Calculated properties

Compound	Case	Functional	Shortest Mn-Mn distance within the cluster [Å]	Shortest distance to a surface O atom [Å]	Net Bader charge on the cluster [e]	Net Hirshfeld spin moment on the cluster [μB]	Adhesion energy against the free cluster frozen in this shape (positive if bound) [eV]
Mn_5 cluster on the clean MgO(100) surface	lowest in energy among the heaped or upright isomers	r2SCAN+rVV10	2.61	2.05	-0.06	14.2	3.79